DFT results

Within rVV10, HfSn<sub>4</sub>Se<sub>10</sub> (C2/m) (remark: doubtful: it relaxed to a cell whose proportions differ from the given one's by over 8%) is found to have a DOS within ~0.4 eV of E<sub>F</sub> of 0.261 states/eV per atom. The (100) face of In<sub>2</sub>AlSb<sub>3</sub> (Pmmn) (12.5 Å thick film) was studied in GGA-PBEsol, where its average nearest-neighbor distance ⟨d<sub>NN</sub>⟩ equals 2.885 Å, its vertical distance between the film's topmost and bottommost nuclei equals 10.96 Å and its minimum nearest-neighbour distance equals 2.753 Å. Within PBEsol+DMFT, the Cd<sub>Fe</sub> defect in L12 Fe<sub>3</sub>Ge (1 out of 24) is found to have a maximum long-time d-shell magnetic moment in the paramagnetic phase of 1.663 Bohr magnetons and a max. instantaneous d moment of 2.248 Bohr magnetons. Within GGA-PBEsol, Pb<sub>2</sub>CdSSe<sub>2</sub> (I4mm) is found to have a volume per atom of 25.6 Å^3/atom. The (10-10) face of Sc<sub>2</sub>As (P-62m) (6.3 Å thick film) was studied in GGA-PBEsol, where its DOS within ~0.2 eV of E<sub>F</sub> equals 1.197 states/eV per atom. Within HSE06, Bi substituting for Ge in Pd6Cu2Ge (C2/m) (1 in 4) is found to have an energy of substitution of 0.88 eV. The Y<sub>In</sub> defect (11-fold site) in Pt<sub>2</sub>In<sub>3</sub> (P-3m1) (1 out of 18) was studied in GGA-PBEsol, where its DOS within ~0.4 eV of E<sub>F</sub> equals 0.266 states/eV per atom. K<sub>3</sub>AgH<sub>4</sub> (Imm2) was studied in M05, where its median optical transition energy equals 6.960 eV.